Task: estimate the r2SCAN+rVV10 result for Ba2Cu (P-3m1).
Answer: theoretical E<sub>g</sub> 0.0 eV

Task: estimate the r2SCAN result for monoclinic Al<sub>5</sub>Co<sub>6</sub>Y<sub>7</sub> (C2/m).
Answer: shear modulus 39 GPa and Young's modulus of elasticity 102 GPa

Task: estimate the r2SCAN result for monoclinic Ni<sub>8</sub>VZr<sub>7</sub>As<sub>8</sub> (Pm) (ISPIN = 1).
Answer: ρ 8.10 g/cm3, cohesive energy per atom 5.24 eV atom⁻¹ and density of states at the Fermi level 0.459 per eV per atom

Task: estimate the r2SCAN result for the (001) surface of Sm2Mg2NiCuBi4 (Pmm2) (remark: on the MgBi side of (001), next to Bi and Mg).
Answer: DFT-r2SCAN reaction barrier for H<sub>2</sub> dissociation starting from the free molecule and clean surface 1.32 eV and TS energy for H<sub>2</sub> bond scission calculated with the r2SCAN meta-GGA 1.32 eV

Q: What does r2SCAN give for the (110) surface of cubic Ru<sub>2</sub>VSc (Fm-3m)?
A: The work function φ is 4.2 eV.

Q: What does r2SCAN give for tetragonal Al<sub>6</sub>GaFe<sub>4</sub> (I4mm)?
A: The formation energy per atom is -0.1 eV atom⁻¹.

Q: What does r2SCAN give for hexagonal TaGaBa<sub>2</sub>O<sub>6</sub> (P6<sub>3</sub>mc)?
A: The theoretical E<sub>g</sub> is 4.3 eV.

Task: estimate the r2SCAN result for orthorhombic CaGe (Pnma).
Answer: surface energy of the most stable facet and termination 0.66 J m⁻² and work function of the most stable termination of the lowest-energy surface 3.54 eV

Task: estimate the r2SCAN result for the (10-14) surface of BaLaS2 (R-3m).
Answer: work function φ 1.8 eV

Q: What does r2SCAN give for Pt2Hg3 (R-3c)?
A: The theoretical E<sub>g</sub> is 0.0 eV.

Task: estimate the r2SCAN result for TlNb13O33 (Pmmm).
Answer: dominant facet family's share of the equilibrium crystal shape (ECS) area 80 % and equilibrium crystal shape (ECS) flatness 7.86

Q: What does r2SCAN+rVV10 give for SrBiTaO4F2 (Pc)?
A: The incompressibility is 77 GPa.

Task: estimate the r2SCAN result for monoclinic V<sub>2</sub>GeP<sub>3</sub> (Cm).
Answer: ρ 5.15 g/cm3, decomposition energy ΔE<sub>d</sub> (compound minus competing phases) 145 meV per atom, cohesive energy per atom 4.39 eV atom⁻¹ and density of states at the Fermi level 0.39 per eV per atom

Task: estimate the r2SCAN+D4 result for triclinic CuGa<sub>2</sub>O<sub>4</sub>H (P1).
Answer: ρ 4.76 g/cm3 and decomposition energy ΔE<sub>d</sub> (compound minus competing phases) 185 meV per atom

Q: What does r2SCAN+U give for pyrochlore In<sub>2</sub>Mn<sub>2</sub>O<sub>7</sub>?
A: The mean atomic volume is 10 A^3/atom.

Task: estimate the r2SCAN result for tetragonal Os<sub>6</sub>Ti<sub>2</sub>Sc<sub>6</sub>SrBaSb<sub>2</sub> (P4/nmm).
Answer: ρ 8.65 g/cm3, decomposition energy ΔE<sub>d</sub> (compound minus competing phases) 4 meV per atom, cohesive energy per atom 5.79 eV atom⁻¹ and density of states at the Fermi level 0.47 per eV per atom

Task: estimate the PBEsol result for tetragonal Hf<sub>5</sub>Ca<sub>3</sub>C<sub>5</sub>O<sub>3</sub> (P4/mmm).
Answer: mean atomic volume 13 A^3/atom

Task: estimate the r2SCAN result for orthorhombic Be<sub>12</sub>Cu<sub>3</sub>Pt<sub>2</sub>Ge (Imm2).
Answer: incompressibility 157 GPa

Task: estimate the r2SCAN result for orthorhombic MoTa<sub>3</sub>CsSi<sub>8</sub>N<sub>16</sub> (Pmm2) (remark: the magnetic order is undecided).
Answer: largest site-resolved magnetic moment 0.06 Bohr magnetons, spontaneous magnetization 0.01 T and unsigned degree of spin polarisation at E<sub>F</sub> 18 %

Q: What does r2SCAN+rVV10 give for the (10-11) surface of rhombohedral Hg<sub>2</sub>Ag<sub>2</sub>Zr<sub>15</sub>Sb (R-3c)?
A: The surface energy per unit area is 2.0 J m⁻².

Task: estimate the r2SCAN result for MgHg3S4 (I-42m).
Answer: ρ 6.25 g/cm3, decomposition energy ΔE<sub>d</sub> (compound minus competing phases) 38 meV per atom and cohesive energy per atom 2.41 eV atom⁻¹

Task: estimate the r2SCAN result for the (010) surface of Mg6GeO8 (Cmmm).
Answer: surface energy per unit area 1.1 J m⁻²

Q: What does r2SCAN give for the point defect H<sub>i</sub> in cubic Mg<sub>15</sub>SrO<sub>16</sub> (Im-3m)?
A: The binding energy of a single interstitial H atom is -3.40 eV, the volume occupied by a single inserted H atom is 5.7 Å^3 and the change in total magnetic moment of the cell on adding one H atom is 1 Bohr magnetons.

Q: What does r2SCAN+rVV10 give for the (001) surface of monoclinic CdCs<sub>4</sub>Sb<sub>4</sub>As<sub>10</sub> (C2)?
A: The surface energy per unit area is 0.1 J m⁻².